DFT results

Within r2SCAN on HSE06 geometries, an oxygen–vacancy defect pair (O(C)–V(C)) in 4H-carborundum (4H polytype, C(h) and C(k) sites, q = -1, S = 1/2, symmetry ~Cs) is found to have a total spin-up minus spin-down population of the C atoms of 0.32 electrons, a total spin-up minus spin-down population of the O atoms of 0.03 electrons and a total spin-up minus spin-down population of the Si atoms of 0.65 electrons.